First-principles data

HSE06 run on Pb3Hg5S6Se2 in #156, on the lattice of Cd3Hg5S6Se2 (remark: doubtful) finished: computed band gap = 0.29 eV
PET-OMAD-S (machine-learned potential) run on Sn2SiGe3 in #8 finished: bulk modulus = 56 GPa
r²SCAN run on BaAg2TiF8 in P2/m, -0.75% biaxial strain in the (100) plane (remark: doubtful: two programs disagree under PBEsol) finished: shortest distance from Ba to its first shell of neighbours = 2.614 Å, longest distance from Ba to its first shell of neighbours = 2.722 Å
PBEsol+DMFT run on MnFe2Co in #139 finished: largest lasting moment of a d shell in the paramagnet = 1.179 μB, largest instantaneous moment of a d shell = 2.369 μB, mass enhancement of the quasiparticles = 2.216
DD-RSH-CAM run on Sc2ZnGeO6 in #148 finished: computed band gap = 7.11 eV
PBEsol run on Cd2SnSe2S2 in #42 finished: hole mass (harmonic mean over directions) = 0.350 m_e, shear modulus (Hill average) = 13.11 GPa, Young's modulus (Hill average) = 33.76 GPa, highest zone-centre vibration of the computed cell = 329.9 cm⁻¹, energy of mixing from Cd2SnSe4 and Cd2SnS4 in the I-42m structure = 0.566 meV/atom, Poisson's ratio (Hill average) = 0.288
r2SCAN+rVV10 run on InSb3Se4Te2 in #160 finished: volume = 28.5 Å³/atom
PBEsol run on MgWS4 in #13, -4.5% biaxial strain in the (100) plane, other dimensions held (remark: without LO-TO splitting) finished: highest zone-center phonon frequency = 483 cm-1